## Mg₂Pt₅Cu (#139)
r2SCAN results
lattice constant a: 5.572 angstrom
unit-cell parameter c: 7.637 angstrom
density: 15.23 g/cm³
average nearest-neighbor distance ⟨dNN⟩: 2.743 angstrom

## ordered Sn₀.₂₅Si₀.₇₅ (#160)
r2SCAN results
lattice constant a: 4.044 angstrom
unit-cell parameter c: 19.91 angstrom
density: 3.587 g/cm³
average nearest-neighbor distance ⟨dNN⟩: 2.415 angstrom
shortest center-to-vertex distance in the Si coordination polyhedron: 2.344 angstrom
longest Si–neighbour distance in the first coordination sphere: 2.602 angstrom